Relaxed structures from a DFT study of one Kr atom in amorphous GeS2

They can include metastable forms, forms that only their symmetry keeps from distorting, and reference structures, such as a clean host or a free molecule. Many lattices were held, and may come from another functional. Learned potentials proposed many of the starting structures, and made any amorphous part.

A cell of the film with one added Kr (34 Ge, 1 Kr and 68 S atoms), relaxed in r2SCAN+rVV10:
103
Lattice="14.2272 -0.506 -0.2694 -0.4962 14.2241 -0.0402 -0.2698 -0.0432 13.937" pbc="T T T"
Ge 9.953 1.589 0.14
Ge 12.736 3.408 0.126
Ge 2.563 8.962 0.286
Ge 6.915 1.36 0.353
S 8.607 10.047 0.668
S 13.511 1.413 0.752
S 4.8 1.414 0.942
S -0.071 5.493 1.089
S 8.668 6.272 1.103
S 11.694 12.418 1.072
S 10.886 3.445 1.343
S 11.801 8.69 1.325
Ge 11.014 6.128 1.464
S 5.772 8.067 1.534
S 5.648 11.812 1.661
Ge 7.997 8.202 1.842
S 8.415 1.055 1.872
S 5.444 4.861 1.98
Ge -0.475 13.586 2.293
S 2.728 9.575 2.416
Ge 12.037 10.692 2.382
Ge 4.925 9.851 2.506
Ge 4.572 2.919 2.583
S 2.361 2.615 2.693
S -0.067 11.48 3.135
S 2.116 6.211 3.679
S 11.43 6.176 3.765
Ge 6.031 12.203 3.802
S 12.271 -0.012 4.037
S 13.67 3.331 3.955
S 8.358 8.421 4.023
S 8.182 12.657 4.021
Ge 6.241 4.834 4.09
Ge 1.659 4.09 4.201
S 10.819 10.624 4.26
S 8.423 4.617 4.389
S 4.679 13.813 4.515
S 5.552 2.771 4.568
Ge 9.482 6.583 4.634
S 5.437 10.222 4.64
Ge 13.255 1.604 5.299
S 5.46 6.5 5.359
Ge 11.503 12.414 5.365
Ge 3.277 6.117 5.584
Kr -0.417 9.158 5.724
S 8.294 1.256 6.097
Ge 8.163 13.271 6.143
S 2.618 4.071 6.22
S 13.392 11.949 6.448
S 0.854 1.295 6.572
S 11.569 2.245 6.595
Ge 4.821 13.391 6.692
S 9.563 7.362 6.761
S 13.064 5.721 6.923
S 2.565 7.743 6.944
S 2.906 12.323 6.998
S 10.096 12.735 7.086
S 6.608 12.18 7.302
S 14.066 -0.525 7.523
S 7.003 4.015 7.66
Ge 7.191 1.816 7.927
Ge 12.425 3.826 7.907
Ge 11.251 6.538 7.946
S 5.129 0.947 8.036
S 5.796 8.241 8.28
Ge 3.819 7.386 8.737
S 10.697 4.646 9.048
S 3.823 5.205 9.164
S 0.857 10.988 9.194
Ge 2.731 12.196 9.207
S -0.14 3.303 9.261
S 12.056 8.17 9.293
S 8.644 9.195 9.397
Ge 5.929 4.579 9.537
S 8.482 1.314 9.711
S 4.694 11.498 10.033
Ge 6.95 7.972 10.154
S 2.671 -0.122 10.27
S 2.714 8.341 10.416
S 5.221 2.828 10.749
S 7.339 5.835 10.732
Ge 10.402 8.732 10.678
S 0.216 11.144 11.131
S 13.376 -0.124 11.186
Ge 7.051 1.725 11.341
Ge -0.26 4.095 11.312
S 0.118 6.266 11.264
Ge 4.182 9.742 11.29
Ge 0.501 13.332 11.488
S 11.924 3.292 11.916
S 6.077 8.852 11.999
S 10.952 10.479 11.984
S 9.837 7.333 12.329
S 6.541 -0.085 12.519
S 1.374 3.106 12.465
S 7.768 2.987 13.101
Ge 0.196 1.335 13.183
S 3.33 10.587 13.16
Ge 0.602 6.668 13.388
Ge 10.13 9.175 13.6
S 1.032 13.827 13.635
S 0.135 8.819 13.705
S 2.799 6.778 13.822

A cell of the film with one added Kr (34 Ge, 1 Kr and 68 S atoms), relaxed in r2SCAN+rVV10:
103
Lattice="14.2272 -0.506 -0.2694 -0.4962 14.2241 -0.0402 -0.2698 -0.0432 13.937" pbc="T T T"
Ge 9.845 1.72 0.013
Ge 12.799 3.255 0.182
Ge 2.507 8.932 0.185
Ge 6.824 1.468 0.317
S 8.541 10.026 0.69
Kr 10.656 12.864 0.652
S 13.628 1.271 0.794
S 4.735 1.47 0.986
S -0.079 5.444 1.088
S 8.667 6.288 1.133
S 11.844 8.637 1.266
S 10.926 3.33 1.369
Ge 11.031 6.119 1.513
S 5.719 8.09 1.546
S 5.533 11.864 1.615
S 8.367 1.138 1.783
Ge 7.957 8.196 1.878
S 5.416 4.906 2
S -0.309 12.194 2.195
S 2.68 9.482 2.371
Ge 4.885 9.894 2.478
Ge 4.528 2.98 2.625
S 2.322 2.656 2.727
Ge 12.571 10.194 2.805
S 2.09 6.268 3.615
S 11.404 6.254 3.83
S 10.72 10.898 3.817
Ge 1.204 11.375 3.778
Ge 5.957 12.274 3.75
S 12.033 0.188 3.946
S 13.6 3.466 3.893
S 8.106 12.742 3.95
Ge 6.2 4.909 4.116
S 8.313 8.475 4.052
Ge 1.594 4.169 4.18
S 8.382 4.687 4.413
S -0.249 9.634 4.379
S 4.645 13.909 4.46
S 5.493 2.858 4.618
S 5.363 10.298 4.608
Ge 9.447 6.647 4.679
Ge 11.429 12.537 5.135
Ge 13.112 1.718 5.192
S 5.401 6.588 5.358
Ge 3.21 6.213 5.542
S 8.294 1.319 6.082
S 13.378 11.977 6.074
Ge 8.14 13.328 6.089
S 2.519 4.191 6.216
S 0.747 1.369 6.378
S 11.517 2.405 6.577
Ge 4.8 13.466 6.636
S 9.513 7.408 6.812
S 2.49 7.88 6.858
S 2.912 12.335 6.886
S 10.083 12.69 6.94
S 13.064 5.863 6.955
S 6.58 12.245 7.248
S 13.572 13.668 7.233
S 6.964 4.089 7.6
Ge 7.16 1.892 7.894
Ge 12.442 3.931 7.904
S 5.095 1.012 7.985
Ge 11.229 6.618 7.984
S 5.721 8.398 8.245
Ge 3.74 7.522 8.661
S 10.733 4.721 9.099
S 3.767 5.335 9.064
S 0.768 11.048 9.073
Ge 2.647 12.244 9.082
S -0.158 3.318 9.226
S 12.006 8.254 9.337
S 8.592 9.294 9.423
Ge 5.862 4.683 9.452
S 8.415 1.44 9.713
S 2.573 -0.038 10.045
S 4.576 11.591 10.025
Ge 6.872 8.071 10.115
S 2.615 8.423 10.359
S 7.28 5.929 10.649
S 5.117 2.939 10.65
Ge 10.336 8.777 10.709
S 0.256 11.177 11.053
S 13.397 -0.119 11.198
Ge 4.087 9.808 11.246
Ge 6.942 1.868 11.305
Ge -0.261 4.048 11.305
S 0.038 6.235 11.253
Ge 0.539 13.374 11.4
S 11.967 3.149 11.967
S 5.973 8.911 11.966
S 10.894 10.517 12.016
S 1.406 3.109 12.44
S 9.774 7.374 12.354
S 6.422 0.052 12.464
S 7.601 3.146 13.078
Ge 0.289 1.296 13.183
S 3.264 10.604 13.156
Ge 0.553 6.614 13.366
S 1.214 13.845 13.484
S 0.086 8.782 13.64
Ge 10.092 9.207 13.643
S 2.768 6.758 13.76

A cell of the film with one added Kr (34 Ge, 1 Kr and 68 S atoms), relaxed in r2SCAN+rVV10:
103
Lattice="14.2272 -0.506 -0.2694 -0.4962 14.2241 -0.0402 -0.2698 -0.0432 13.937" pbc="T T T"
Ge 9.834 1.559 0.08
Ge 12.765 3.193 0.173
Ge 2.514 8.907 0.189
Ge 6.773 1.489 0.313
S 8.669 10.049 0.687
S 13.544 1.175 0.764
S 4.677 1.556 0.962
S -0.099 5.383 1.075
S 8.671 6.31 1.152
S 11.883 8.531 1.348
S 10.887 3.257 1.354
S 5.776 8.143 1.517
Ge 11.018 6.06 1.556
S 5.559 11.897 1.614
S 8.273 1.089 1.81
Ge 8.007 8.241 1.887
S 5.361 4.969 2.011
S -0.323 12.142 2.102
S 2.706 9.482 2.37
Ge 4.91 9.923 2.465
Ge 4.471 3.038 2.622
S 2.267 2.714 2.733
Ge 12.583 10.18 2.803
S 2.018 6.33 3.632
S 10.719 10.956 3.734
Ge 1.211 11.418 3.715
Ge 5.972 12.301 3.753
S 12.027 0.201 3.908
S 13.552 3.489 3.878
S 11.38 6.178 3.871
S 8.12 12.761 3.971
Ge 6.144 4.955 4.124
S 8.343 8.502 4.066
Ge 1.538 4.224 4.188
S 8.324 4.71 4.421
S -0.225 9.694 4.421
S 4.669 13.943 4.457
S 5.429 2.905 4.62
S 5.372 10.321 4.601
Ge 9.43 6.645 4.695
Ge 11.429 12.557 5.102
Ge 13.094 1.727 5.165
S 5.349 6.643 5.353
Ge 3.157 6.275 5.549
S 13.383 12 6.038
S 8.282 1.361 6.077
Ge 8.149 13.372 6.102
S 2.462 4.255 6.225
S 0.741 1.391 6.339
S 11.507 2.38 6.573
Ge 4.81 13.503 6.634
S 9.531 7.401 6.826
S 2.497 7.953 6.884
S 2.934 12.351 6.867
S 10.101 12.723 6.925
S 13.082 5.82 6.954
S 13.574 13.69 7.201
S 6.59 12.295 7.269
S 6.931 4.147 7.589
Ge 7.135 1.951 7.877
Ge 12.442 3.894 7.904
S 5.08 1.053 7.978
Ge 11.251 6.589 7.982
S 5.769 8.415 8.264
Ge 3.771 7.558 8.665
S 3.757 5.368 9.039
S 0.798 11.02 9.038
S 10.734 4.698 9.093
Ge 2.658 12.244 9.06
S -0.169 3.271 9.23
S 12.071 8.196 9.342
S 8.697 9.213 9.439
Ge 5.843 4.715 9.458
S 8.392 1.542 9.7
S 2.559 -0.049 10.027
S 4.583 11.611 10.025
Ge 6.916 8.084 10.14
S 2.667 8.422 10.396
S 5.097 2.988 10.673
S 7.233 5.937 10.708
Ge 10.431 8.71 10.751
Kr 8.498 12.512 10.928
S 0.304 11.128 11.025
S 13.382 -0.196 11.174
Ge 6.912 1.888 11.302
Ge -0.279 3.998 11.31
S 0.07 6.179 11.254
Ge 4.122 9.832 11.263
Ge 0.545 13.328 11.382
S 11.937 3.125 11.956
S 6.05 9.008 11.969
S 11.109 10.39 12.09
S 9.819 7.311 12.384
S 6.284 0.097 12.454
S 1.368 3.041 12.458
S 7.673 3.088 13.083
Ge 0.246 1.221 13.174
S 3.274 10.59 13.178
Ge 0.558 6.569 13.37
S 1.204 13.796 13.472
S 0.094 8.742 13.638
Ge 10.195 9.125 13.681
S 2.772 6.728 13.78

A cell of the film with one added Kr (34 Ge, 1 Kr and 68 S atoms), relaxed in r2SCAN+rVV10:
103
Lattice="14.2272 -0.506 -0.2694 -0.4962 14.2241 -0.0402 -0.2698 -0.0432 13.937" pbc="T T T"
Ge 10.334 9.175 -0.16
Ge 9.938 1.521 0.111
Ge 12.823 3.2 0.195
Ge 2.472 8.904 0.165
Ge 6.877 1.508 0.268
S 13.656 1.213 0.818
S 8.578 10.057 0.839
S 4.767 1.6 0.874
S -0.097 5.436 1.061
S 8.678 6.338 1.286
S 11.864 8.537 1.338
S 10.94 3.247 1.359
S 5.727 8.112 1.598
S 5.401 11.885 1.566
Ge 11.025 6.104 1.697
S 8.327 1.183 1.824
S 5.463 4.974 1.995
Ge 7.946 8.242 2.033
S -0.327 12.133 2
S 2.619 9.461 2.353
Ge 4.819 9.911 2.46
Ge 4.543 3.049 2.566
S 2.335 2.728 2.656
Ge 12.567 10.213 2.746
S 2.116 6.318 3.604
S 10.692 11.041 3.604
Ge 1.196 11.451 3.643
Ge 5.85 12.315 3.689
S 12.045 0.29 3.79
S 13.61 3.561 3.844
S 8.007 12.744 3.832
S 11.389 6.278 4.006
Ge 1.605 4.216 4.138
Ge 6.197 4.937 4.128
S 8.298 8.513 4.21
S -0.261 9.762 4.404
S 4.565 13.962 4.408
S 8.37 4.706 4.481
S 5.463 2.887 4.578
S 5.283 10.347 4.584
Ge 9.416 6.664 4.82
Ge 11.407 12.64 4.966
Ge 13.105 1.786 5.091
S 5.402 6.607 5.379
Ge 3.214 6.232 5.542
S 13.352 12.059 5.92
Ge 8.068 13.419 5.932
S 8.229 1.404 5.971
S 2.512 4.206 6.184
S 0.743 1.431 6.264
S 11.514 2.406 6.508
Ge 4.746 13.518 6.582
S 10.031 12.834 6.734
S 2.5 7.876 6.887
S 2.891 12.34 6.857
S 9.482 7.368 6.972
S 13.055 5.834 7.095
S 14.062 -0.497 7.152
S 6.559 12.336 7.167
S 6.992 4.115 7.631
Ge 7.128 1.905 7.825
S 5.043 1.076 7.913
Ge 12.429 3.852 7.93
Ge 11.189 6.522 8.122
S 5.745 8.376 8.277
Ge 3.76 7.494 8.68
S 10.687 4.568 9.125
S 3.782 5.307 9.087
S 0.77 11.055 9.099
Ge 2.65 12.247 9.055
S -0.186 3.198 9.23
Kr 11.636 11.677 9.251
Ge 5.882 4.671 9.488
S 11.982 8.077 9.549
S 8.604 9.321 9.538
S 8.393 1.31 9.596
S 2.593 -0.031 10.019
S 4.569 11.573 10.009
Ge 6.876 8.07 10.163
S 2.617 8.403 10.363
S 5.18 2.914 10.688
S 7.276 5.928 10.702
Ge 10.3 8.725 10.855
S 0.42 11.152 11.116
S 0.095 6.141 11.203
Ge 4.076 9.801 11.249
S 13.486 -0.157 11.284
Ge 7.012 1.794 11.251
Ge -0.237 3.961 11.305
Ge 0.641 13.36 11.449
S 11.995 3.085 11.98
S 5.953 8.913 12
S 10.904 10.438 12.193
S 6.448 0.025 12.466
S 1.452 3.098 12.467
S 9.664 7.332 12.484
S 7.817 3.04 12.981
Ge 0.385 1.271 13.245
S 3.257 10.575 13.173
Ge 0.565 6.556 13.32
S 1.358 13.851 13.516
S 0.066 8.723 13.565
S 2.771 6.737 13.758

A cell of the film with one added Kr (34 Ge, 1 Kr and 68 S atoms), relaxed in r2SCAN+rVV10:
103
Lattice="14.2272 -0.506 -0.2694 -0.4962 14.2241 -0.0402 -0.2698 -0.0432 13.937" pbc="T T T"
Ge 9.867 1.449 0.137
Ge 12.746 3.175 0.141
Ge 2.501 8.908 0.226
Ge 6.819 1.526 0.262
S 13.578 1.166 0.691
S 4.692 1.741 0.749
S 8.614 10.102 0.685
S 14.005 4.935 0.794
S 8.592 6.353 1.063
S 11.783 8.475 1.233
S 10.896 3.177 1.364
Ge 10.927 6.04 1.455
S 5.718 8.224 1.496
S 5.561 11.973 1.654
S 8.222 1.099 1.84
Ge 7.949 8.268 1.846
S 5.485 5.087 1.926
S -0.329 11.881 2.293
S 2.264 3.076 2.403
Ge 4.482 3.194 2.44
S 2.694 9.545 2.387
Ge 4.888 9.996 2.483
Kr 2.117 13.953 2.8
Ge 12.481 9.948 2.859
S 1.965 6.473 3.66
S 13.565 3.467 3.812
S 11.342 6.172 3.771
S 10.675 10.871 3.763
Ge 6.064 12.309 3.786
S 12.113 0.148 3.855
S 8.296 8.485 4.028
Ge 1.041 11.068 4.019
S 8.221 12.726 3.977
Ge 1.537 4.329 4.08
Ge 6.155 4.984 4.069
S 13.768 8.825 4.231
S 8.321 4.701 4.401
S 5.366 2.937 4.465
Ge 9.417 6.644 4.643
S 5.403 10.342 4.614
S 4.936 14.01 4.605
Ge 11.488 12.499 5.045
Ge 13.167 1.695 5.11
S 5.355 6.642 5.341
Ge 3.16 6.294 5.531
S 13.449 11.912 5.957
S 8.383 1.334 6.081
S 2.483 4.234 6.103
Ge 8.259 13.343 6.107
S 0.833 1.343 6.244
S 11.587 2.35 6.528
Ge 4.962 13.424 6.733
S 9.527 7.43 6.769
S 13.062 5.864 6.881
S 2.471 7.911 6.918
S 3.08 12.264 6.862
S 10.23 12.731 6.906
S 6.764 12.241 7.337
S -0.527 14.12 7.362
S 7 4.079 7.556
Ge 12.467 3.925 7.835
Ge 7.245 1.894 7.888
Ge 11.235 6.611 7.932
S 5.203 0.977 8.062
S 5.734 8.447 8.237
Ge 3.778 7.523 8.674
S 10.741 4.697 9.018
S 3.83 5.323 8.988
S 0.848 10.961 8.983
Ge 2.707 12.188 9.042
S -0.132 3.349 9.191
S 12.023 8.236 9.301
Ge 5.929 4.703 9.415
S 8.629 9.367 9.396
S 8.522 1.462 9.693
S 2.572 -0.081 9.934
Ge 6.919 8.123 10.087
S 4.602 11.583 10.074
S 2.678 8.367 10.417
S 7.349 5.974 10.58
S 5.229 2.995 10.683
Ge 10.365 8.806 10.675
S 0.262 11.132 10.94
S 13.386 -0.141 11.043
Ge 7.045 1.87 11.281
Ge -0.299 4.043 11.281
S 0.007 6.232 11.266
Ge 4.128 9.787 11.282
Ge 0.519 13.336 11.265
S 11.919 3.117 11.919
S 6.045 8.925 11.968
S 10.971 10.506 12.029
S 9.742 7.393 12.294
S 6.418 0.078 12.431
S 1.357 3.084 12.413
Ge 0.244 1.235 13.071
S 7.827 3.06 13.051
S 3.27 10.57 13.18
Ge 0.509 6.6 13.385
S 1.159 13.773 13.359
Ge 10.099 9.191 13.61
S 0.075 8.773 13.688
S 2.721 6.719 13.815

A cell of the film with one added Kr (34 Ge, 1 Kr and 68 S atoms), relaxed in r2SCAN+rVV10:
103
Lattice="14.2272 -0.506 -0.2694 -0.4962 14.2241 -0.0402 -0.2698 -0.0432 13.937" pbc="T T T"
Ge 2.497 8.886 0.128
Ge 12.931 3.303 0.174
Ge 10.139 1.772 0.329
Ge 7.211 1.62 0.561
S 13.456 1.177 0.707
S 8.58 10.2 0.767
S 0.321 5.237 0.983
S 5.078 1.494 1.089
S 12 8.891 1.141
S 8.818 6.456 1.199
S 11.162 3.567 1.468
Ge 11.197 6.336 1.541
S 5.781 8.165 1.532
S 5.343 11.928 1.629
Ge 8.007 8.339 1.934
S 5.547 4.958 2.079
S 8.643 1.488 2.154
S 2.615 9.431 2.313
S -0.262 12.427 2.405
Ge 4.809 9.909 2.456
S 2.507 2.584 2.738
Ge 4.704 3.004 2.69
Ge 12.56 10.367 2.791
S 10.619 11.054 3.605
S 2.24 6.177 3.676
S 13.739 3.458 3.814
Ge 5.783 12.314 3.768
S 11.926 0.253 3.88
S 11.484 6.513 3.854
Ge 1.219 11.382 3.855
S 7.939 12.768 3.931
S 8.264 8.555 4.126
Ge 1.733 4.069 4.205
Ge 6.328 4.951 4.196
S -0.341 9.723 4.388
S 8.514 4.77 4.489
S 4.547 13.986 4.533
S 5.217 10.317 4.601
S 5.637 2.897 4.694
Ge 9.501 6.774 4.705
Ge 13.067 1.761 5.099
Ge 11.296 12.592 5.05
S 5.473 6.57 5.473
Ge 3.301 6.093 5.631
S 13.188 11.994 6.064
Ge 8.011 13.305 6.084
S 8.227 1.3 6.18
S 2.617 4.051 6.259
S 0.612 1.347 6.374
S 11.434 2.53 6.391
Ge 4.703 13.492 6.705
S 9.56 7.528 6.834
S 2.773 12.408 6.818
S 9.959 12.628 6.866
S 13.051 5.887 7.034
S 2.489 7.676 6.987
S 13.758 -0.502 7.213
S 6.462 12.206 7.242
S 6.991 4.046 7.796
Ge 12.352 3.926 7.856
Ge 7.167 1.839 8.047
Ge 11.191 6.625 8.034
S 5.092 0.966 8.17
S 5.691 8.262 8.332
Ge 3.739 7.344 8.792
S 0.627 10.775 8.849
S 13.885 2.66 8.872
S 10.63 4.69 9.045
Ge 2.389 12.137 8.978
S 3.803 5.169 9.29
S 11.983 8.189 9.447
S 8.55 9.279 9.429
Ge 5.928 4.603 9.681
S 8.574 1.384 9.759
S 1.539 14.036 9.763
S 4.363 11.555 9.878
Ge 6.851 8.073 10.208
S 2.581 8.342 10.41
Ge 10.295 8.854 10.739
S -0.107 10.973 10.75
S 5.375 2.812 10.931
S 7.247 5.963 10.876
S 12.922 -0.196 10.963
S 0.42 5.952 11.103
Ge -0.003 13.175 11.117
Ge -0.273 3.864 11.233
Ge 4 9.825 11.218
Ge 7.332 1.891 11.518
S 11.965 3.332 11.993
S 5.944 9.084 11.973
S 10.807 10.674 11.97
S 1.257 2.651 12.29
Kr 3.596 13.993 12.322
S 9.736 7.52 12.437
S 7.275 0.091 12.818
Ge -0.125 1.019 13.013
S 3.116 10.628 13.095
S 7.964 3.266 13.224
Ge 0.788 6.45 13.223
S 0.47 13.348 13.297
S 0.124 8.566 13.449
S 2.957 6.767 13.722
Ge 10.093 9.389 13.653

A cell of the film with one added Kr (34 Ge, 1 Kr and 68 S atoms), relaxed in r2SCAN+rVV10:
103
Lattice="13.929 0.1517 0.3745 0.147 13.489 0.2666 0.3714 0.2651 14.7419" pbc="T T T"
S 8.278 0.463 0.326
Ge 8.754 6.33 0.501
Ge 6.305 1.271 0.686
S 1.34 10.828 0.936
S 12.071 2.142 1.009
S 3.109 2.817 0.971
S 10.044 7.83 1.547
S 4.706 5.805 1.72
Ge 2.666 6.698 1.8
S 13.165 8.375 2.169
S 8.296 5.046 2.278
S 1.137 0.724 2.605
Ge 0.92 9.428 2.61
S 1.29 5.187 2.699
Ge 12.863 1.04 2.787
S 5.864 1.792 2.816
S 11.871 12.616 2.812
S 11.84 5.026 2.878
Ge 9.987 6.239 3.116
S 2.819 8.411 3.213
Ge 13.378 6.527 3.384
S 7.177 8.8 3.35
S 4.836 11.668 4.147
S 8.118 12.403 4.151
S 10.717 9.8 4.267
Ge 6.152 13.47 4.325
S 6.02 7.474 4.416
S 3.17 3.012 4.481
S 0.451 10.579 4.48
Ge 6.811 10.652 4.534
Ge 1.446 1.628 4.626
Ge 12.266 11.356 4.6
S 12.119 1.768 4.784
Kr 8.728 2.59 4.864
S 9.614 6.733 5.26
S 13.577 3.031 5.454
S 13.313 7.168 5.52
Ge 11.319 8.133 5.597
S 5.804 0.964 6.072
S 2.132 13.321 6.098
S 5.476 4.691 6.192
Ge 3.431 3.84 6.527
S 11.699 12.401 6.514
Ge 6.219 8.089 6.591
S 7.218 10.056 6.656
S 1.941 5.483 6.83
Ge 3.804 0.498 6.932
S 4.093 8.583 7.144
S 11.274 8.604 7.772
S 9.595 3.937 7.891
Ge 11.602 10.778 8.026
S 3.235 2.308 8.139
Ge 3.082 6.899 8.148
S 7.438 6.893 8.053
S 4.463 12.094 8.231
Ge 6.08 5.148 8.285
S 8.368 0.464 9.024
S 13.69 10.826 9.072
S 11.963 0.767 9.313
S 12.717 4.496 9.346
S 1.46 7.929 9.319
Ge 8.521 2.645 9.37
S 4.349 5.733 9.54
S 6.439 3.382 9.589
S 10.088 11.012 9.596
Ge 13.722 12.858 9.731
Ge 10.56 4.629 9.779
Ge 3.138 11.78 9.982
S 1.578 13.449 10.289
S 1.71 4.562 10.441
S 9.839 6.633 10.4
Ge 10.264 13.094 10.412
Ge 2.549 9.434 10.57
S 4.559 8.645 10.982
S 9.771 3.045 11.16
Ge 13.51 4.627 11.432
S 7.478 10.091 11.643
S 4.444 12.308 11.734
S 3.754 2.219 12.079
Ge 5.337 10.315 12.226
S 12.879 2.655 12.322
S 13.074 6.64 12.299
Ge 2.706 4.162 12.372
Ge 10.852 6.809 12.384
S 1.358 9.969 12.404
S 10.5 13.062 12.552
S 4.327 5.575 12.915
S 10.65 8.946 12.957
Ge 8.206 12.881 13.427
Ge 8.509 9.397 13.526
S 10.2 5.256 13.841
S 1.116 4.385 13.94
S 1.407 0.579 14.054
Ge 3.468 1.491 14.154
Ge 14.056 2.558 14.22
S 7.415 7.562 14.218
Ge 2.633 9.645 14.23
S 6.811 3.542 14.406
S 4.848 10.003 14.373
S 2.159 7.515 14.574
Ge 4.885 4.543 14.825
S 8.591 11.047 14.928
S 5.232 13.564 14.95

A cell of the film with one added Kr (34 Ge, 1 Kr and 68 S atoms), relaxed in r2SCAN+rVV10:
103
Lattice="13.929 0.1517 0.3745 0.147 13.489 0.2666 0.3714 0.2651 14.7419" pbc="T T T"
S 8.217 0.387 0.307
Ge 8.773 6.293 0.475
Ge 6.286 1.27 0.717
S 11.997 2.17 1.021
S 3.098 2.833 1.024
S 1.549 10.855 0.999
S 10.047 7.825 1.502
S 4.741 5.796 1.74
Ge 2.711 6.707 1.846
S 13.211 8.433 2.158
S 8.344 5.02 2.274
Ge 0.975 9.457 2.626
S 1.04 0.788 2.661
S 1.304 5.204 2.704
Ge 12.771 1.123 2.845
S 11.888 5.074 2.844
S 5.994 1.86 2.858
S 11.788 12.697 2.902
Ge 10.016 6.253 3.09
S 2.831 8.393 3.295
Ge 13.413 6.579 3.369
S 7.193 8.85 3.357
S 4.861 11.735 4.135
S 8.149 12.437 4.217
S 10.739 9.827 4.26
S 6.045 7.502 4.407
Ge 6.19 13.522 4.353
S 3.125 3.003 4.502
S 0.473 10.634 4.471
Ge 6.819 10.695 4.554
Ge 12.276 11.387 4.623
Ge 1.369 1.661 4.69
S 12.007 1.872 4.832
S 9.636 6.753 5.232
S 13.505 3.08 5.532
S 13.337 7.209 5.507
Ge 11.336 8.155 5.582
S 5.808 1.004 6.099
S 2.105 13.345 6.13
S 5.458 4.712 6.167
Ge 3.422 3.849 6.534
Ge 6.212 8.104 6.588
S 11.735 12.402 6.556
S 7.196 10.078 6.675
S 1.927 5.486 6.843
Ge 3.797 0.52 6.939
S 4.08 8.578 7.135
S 9.609 3.908 7.765
S 11.28 8.596 7.764
S 7.434 6.901 8.039
Ge 11.621 10.763 8.047
S 3.238 2.324 8.155
Ge 3.081 6.894 8.155
S 4.454 12.101 8.216
Ge 6.077 5.155 8.258
S 8.377 0.451 8.841
S 13.69 10.793 9.127
Ge 8.526 2.623 9.241
S 11.97 0.749 9.341
S 12.744 4.444 9.298
S 1.472 7.913 9.349
S 6.461 3.378 9.535
S 4.354 5.72 9.533
S 10.084 10.994 9.595
Ge 10.575 4.583 9.671
Ge 13.72 12.834 9.758
Ge 3.148 11.775 9.982
S 9.839 6.571 10.33
Ge 10.204 13.101 10.339
S 1.582 13.433 10.305
S 1.712 4.52 10.45
Ge 2.584 9.42 10.578
S 4.601 8.634 10.948
S 9.782 2.995 11.036
Ge 13.5 4.588 11.402
S 7.513 10.054 11.582
S 4.478 12.303 11.718
S 3.719 2.184 12.141
S 13.056 6.602 12.248
Ge 5.382 10.308 12.18
S 12.854 2.639 12.334
Ge 10.834 6.736 12.326
Ge 2.68 4.137 12.401
S 1.435 9.955 12.433
S 10.329 13.187 12.48
S 4.306 5.552 12.928
S 10.637 8.873 12.878
Ge 8.081 12.834 13.411
Ge 8.513 9.346 13.473
S 10.199 5.202 13.81
S 1.09 4.387 13.965
S 1.349 0.59 14.13
Ge 3.42 1.489 14.226
S 7.429 7.507 14.18
Ge 14.006 2.573 14.253
Ge 2.737 9.651 14.252
S 4.951 9.993 14.338
S 6.788 3.518 14.396
Kr 12.515 11.343 14.543
S 2.224 7.536 14.618
Ge 4.877 4.537 14.846
S 8.59 10.997 14.873
S 5.172 13.565 15.062

A cell of the film with one added Kr (34 Ge, 1 Kr and 68 S atoms), relaxed in r2SCAN+rVV10:
103
Lattice="13.929 0.1517 0.3745 0.147 13.489 0.2666 0.3714 0.2651 14.7419" pbc="T T T"
S 8.291 0.45 0.322
Ge 8.763 6.322 0.511
Ge 6.316 1.255 0.682
S 1.351 10.794 0.938
S 12.09 2.126 1.038
S 3.12 2.798 0.968
S 10.042 7.826 1.565
S 4.71 5.779 1.714
Ge 2.665 6.657 1.806
S 13.17 8.354 2.184
S 8.291 5.043 2.287
S 1.169 0.712 2.617
Ge 0.936 9.397 2.615
S 1.282 5.152 2.705
Ge 12.894 1.019 2.807
S 5.881 1.792 2.808
S 11.901 12.596 2.829
S 11.829 5.008 2.901
Ge 9.982 6.232 3.132
S 2.828 8.37 3.218
Ge 13.376 6.504 3.397
S 7.173 8.787 3.351
S 4.845 11.674 4.129
S 8.132 12.393 4.133
S 10.732 9.792 4.297
Ge 6.17 13.467 4.315
S 6.039 7.454 4.432
S 3.209 2.996 4.49
S 0.48 10.552 4.484
Ge 6.814 10.65 4.521
Ge 1.484 1.611 4.642
Ge 12.297 11.334 4.615
S 12.154 1.739 4.81
Kr 8.766 2.622 4.813
S 9.612 6.728 5.278
S 13.611 3.009 5.474
S 13.319 7.146 5.533
Ge 11.328 8.115 5.617
S 5.839 0.931 6.08
S 2.167 13.301 6.108
S 5.527 4.667 6.216
Ge 3.471 3.831 6.534
S 11.774 12.38 6.537
Ge 6.226 8.099 6.599
S 7.221 10.068 6.648
S 1.973 5.473 6.802
Ge 3.835 0.482 6.944
S 4.097 8.593 7.136
S 11.296 8.579 7.795
S 9.563 3.902 7.929
Ge 11.6 10.757 8.046
S 3.27 2.299 8.144
Ge 3.084 6.904 8.127
S 7.436 6.92 8.084
Ge 6.091 5.165 8.312
S 4.485 12.098 8.281
S 8.306 0.459 9.083
S 13.646 10.797 9.171
S 11.92 0.742 9.308
S 1.458 7.922 9.3
Ge 8.485 2.636 9.428
S 12.697 4.459 9.362
S 4.334 5.741 9.533
S 10.022 11.008 9.546
S 6.428 3.429 9.665
Ge 10.544 4.596 9.81
Ge 13.681 12.842 9.788
Ge 3.118 11.778 10.003
S 1.556 13.451 10.296
S 1.704 4.54 10.438
S 9.826 6.603 10.424
Ge 10.228 13.067 10.415
Ge 2.547 9.416 10.566
S 4.568 8.648 10.957
S 9.759 3.022 11.204
Ge 13.507 4.605 11.442
S 7.475 10.087 11.646
S 4.405 12.293 11.775
S 3.755 2.193 12.079
Ge 5.331 10.305 12.228
S 12.878 2.635 12.341
S 13.079 6.631 12.283
Ge 2.71 4.139 12.365
Ge 10.858 6.798 12.396
S 1.36 9.925 12.41
S 10.499 13.001 12.55
S 4.329 5.556 12.904
S 10.655 8.94 12.955
Ge 8.207 12.859 13.436
Ge 8.514 9.385 13.524
S 1.123 4.364 13.938
S 10.238 5.25 13.873
S 1.413 0.555 14.065
Ge 3.474 1.467 14.157
Ge 14.062 2.536 14.235
S 7.432 7.537 14.199
Ge 2.642 9.606 14.236
S 6.817 3.522 14.391
S 4.857 9.955 14.373
S 2.154 7.479 14.583
Ge 4.891 4.523 14.814
S 8.579 11.025 14.939
S 5.241 13.544 14.954
